CsKPdCl4 (Pmmm) (+3% biaxial strain in the (001) plane) was studied in BEEF-vdW, where its energy relative to the unstrained cell equals 3.988 meV/atom and its mean in-plane stress, positive in tension equals 0.674 GPa.

Within DFT (PBEsol), CsH6InLiRb (P3m1) (-0.8% (0001) biaxial strain) is found to have an energy relative to the unstrained cell of 0.316 meV/atom and a mean in-plane stress, positive in tension of -0.394 GPa.

Al2As2GaP (I-4m2) (-1% axial strain in the [001] direction) was studied in DFT (PBEsol), where its energy relative to the unstrained cell equals 0.529 meV/atom and its uniaxial stress, positive in tension equals -0.736 GPa.

Within SevenNet-0 (machine-learned potential), CdPbSe4Sn2 (Pmmm) (sheared by +2.25% between the [100] and [010] axes) is found to have an energy relative to the unstrained cell of 0.571 meV/atom and a shear stress of 0.300 GPa.

Within MACE-MPA-0 (machine-learned potential), Ba2O6YZr (C2/m) (+2.4% (001) biaxial strain, out-of-plane dimension fixed) is found to have an energy relative to the unstrained cell of 12.97 meV/atom and a mean in-plane stress, positive in tension of 5.073 GPa.

Within MACE-MPA-0 (machine-learned potential), Ag3Ti (P63/mmc) (+2% (0001) biaxial strain) is found to have an energy relative to the unstrained cell of 6.316 meV/atom and a mean in-plane stress, positive in tension of 2.728 GPa.

Within vdW-DF2, Ag2HgS4Sn (I-42m) (-0.5% axial strain in the [001] direction) is found to have an energy relative to the unstrained cell of 0.053 meV/atom and a uniaxial stress, positive in tension of -0.104 GPa.

InS (indium monosulfide) (Pnnm) (-0.8% (001) biaxial strain) was studied in PET-MAD-S 1.6+D3(BJ) (machine-learned potential), where its energy relative to the unstrained cell equals 0.993 meV/atom and its mean in-plane stress, positive in tension equals -0.849 GPa.

Within GFN1-xTB (tight binding), InGa2P3 (I-4m2) (-1.5% biaxial strain in the (001) plane) is found to have an energy relative to the unstrained cell of 3.384 meV/atom and a mean in-plane stress, positive in tension of -1.568 GPa.

Mg2C3 (magnesium sesquicarbide) (C2/m) (+2.4% axial strain in the [001] direction) was studied in DFT (PBEsol), where its energy relative to the unstrained cell equals 1.436 meV/atom and its uniaxial stress, positive in tension equals 1.860 GPa.

Within PET-OMAD-S+D3(BJ) (machine-learned potential), CdHg2MgSe4 (I-42m) (-0.8% axial strain in the [100] direction) is found to have an energy relative to the unstrained cell of 0.089 meV/atom and a uniaxial stress, positive in tension of -0.141 GPa.

CN4Si2 (Aea2) (+1% (001) biaxial strain) was studied in r²SCAN+D4, where its energy relative to the unstrained cell equals 3.377 meV/atom and its mean in-plane stress, positive in tension equals 4.163 GPa.

Within MS1, BiO8Sb3 (C2) (+3% (001) biaxial strain) is found to have an energy relative to the unstrained cell of 15.17 meV/atom and a mean in-plane stress, positive in tension of 6.084 GPa.

Within DFT (r2SCAN), AlAsGaP (R3m) (-2% axial strain in the [0001] direction) is found to have an energy relative to the unstrained cell of 4.272 meV/atom and a uniaxial stress, positive in tension of -3.159 GPa.

Within DFT (LDA), GaKSe2 (C2/c) (+0.8% (001) biaxial strain) is found to have an energy relative to the unstrained cell of 0.429 meV/atom and a mean in-plane stress, positive in tension of 0.298 GPa.

Within GFN1-xTB (tight binding), AlAs3Ga3P (P3m1) (-2% (0001) biaxial strain) is found to have an energy relative to the unstrained cell of 8.081 meV/atom and a mean in-plane stress, positive in tension of -2.988 GPa.

Within PET-OMAD-S (machine-learned potential), LiTe2V (P63/mmc) (+1% (0001) biaxial strain) is found to have an energy relative to the unstrained cell of 1.481 meV/atom and a mean in-plane stress, positive in tension of 1.156 GPa.

Ga2CS (I-42d) (-1.2% biaxial strain in the (100) plane) was studied in DFT (LDA), where its energy relative to the unstrained cell equals 2.717 meV/atom and its mean in-plane stress, positive in tension equals -2.298 GPa.

Within DFT (r2SCAN), zinc-blende ZnSe (+1.5% axial strain in the [110] direction) is found to have an energy relative to the unstrained cell of 1.277 meV/atom and a uniaxial stress, positive in tension of 1.193 GPa.

Ruddlesden-Popper Ba2ZrO4 (I4/mmm) (-4.5% biaxial strain in the (001) plane, other dimensions held) was studied in rigid-ion Morse (force field), where its energy relative to the unstrained cell equals 83.11 meV/atom and its mean in-plane stress, positive in tension equals -20.04 GPa.

Within PET-OMat-S+D3(BJ) (machine-learned potential), AgInSe4Zn2 (I-42m) (-4.5% (001) biaxial strain, out-of-plane dimension fixed) is found to have an energy relative to the unstrained cell of 42.32 meV/atom and a mean in-plane stress, positive in tension of -6.660 GPa.

Within DFT (PBEsol), half-Heusler HfPdSn (+1.2% (111) biaxial strain) is found to have an energy relative to the unstrained cell of 4.449 meV/atom and a mean in-plane stress, positive in tension of 2.949 GPa.

B2NP (R3m) (+4.5% (10-10) biaxial strain) was studied in GFN1-xTB (tight binding), where its energy relative to the unstrained cell equals 56.96 meV/atom and its mean in-plane stress, positive in tension equals 21.19 GPa.

Within PET-MAD-S 1.6 (machine-learned potential), CuNi2Pt2Ru3 (Fmmm) (+1% (001) biaxial strain) is found to have an energy relative to the unstrained cell of 2.451 meV/atom and a mean in-plane stress, positive in tension of 2.961 GPa.

Within DFT (PBEsol), Al5N6Sc (P-4m2) (+0.8% (110) biaxial strain) is found to have an energy relative to the unstrained cell of 0.957 meV/atom and a mean in-plane stress, positive in tension of 1.789 GPa.

Within WC, CaPb2SnTe4 (P2/m) (+2.4% axial strain in the [001] direction) is found to have an energy relative to the unstrained cell of 2.580 meV/atom and a uniaxial stress, positive in tension of 1.082 GPa.

Within PET-OMat-S (machine-learned potential), Sr2Ru2NiIrAs4 (C222) (-2.4% biaxial strain in the (010) plane) is found to have an energy relative to the unstrained cell of 9.386 meV/atom and a mean in-plane stress, positive in tension of -3.291 GPa.

Within r²SCAN+D3(BJ)-ATM, Hf2S4Se2Sn (P-3m1) (sheared by +5.4% between the [0001] and [1-100] axes) is found to have an energy relative to the unstrained cell of 1.348 meV/atom and a shear stress of 0.301 GPa.

Within DFT (r2SCAN), CdSe2Te6Zn7 (Pmm2) (-0.8% (010) biaxial strain) is found to have an energy relative to the unstrained cell of 1.084 meV/atom and a mean in-plane stress, positive in tension of -0.785 GPa.

Al2InN3 (Imm2) (+3.6% (001) biaxial strain, out-of-plane dimension fixed) was studied in PET-MAD-S 1.6 (machine-learned potential), where its energy relative to the unstrained cell equals 37.14 meV/atom and its mean in-plane stress, positive in tension equals 12.90 GPa.

rock-salt InN (Fm-3m) (-2.4% biaxial strain in the (110) plane) was studied in DFT (PBEsol), where its energy relative to the unstrained cell equals 17.26 meV/atom and its mean in-plane stress, positive in tension equals -9.458 GPa.

Within PET-OMAD-S (machine-learned potential), rock-salt magnesium selenide (-3% (001) biaxial strain, out-of-plane dimension fixed) is found to have an energy relative to the unstrained cell of 20.21 meV/atom and a mean in-plane stress, positive in tension of -5.820 GPa.